Computed values

A neutral C vacancy in Ti2CN (space group P4/mmm) (32-atom cell, from the pure elements) was studied in PBE, where its formation energy equals 0.72 eV. Within PBEsol, a (0001) slab of β-trisilicon tetranitride (7.3 Å film) is found to have a mean distance to the nearest neighbour of 1.681 Å, a distance between the film's outermost nuclei of 6.394 Å and a shortest distance between two atoms of 1.609 Å. Within PBE, a (112̄0) slab of Ge₂PbSi (space group P3m1, No. 156) (10.6 Å film) is found to have a density of states within about 0.2 eV of the Fermi level of 0.339 states/eV per atom. Within RPBE, HfWFe2 (space group P4/mmm) is found to have a net magnetic moment of 0.47 μB/atom.